Calculated properties

Lu4Co2Sn5 (C2/m) by HSE06 -> cell volume per atom 22.2 Å³/atom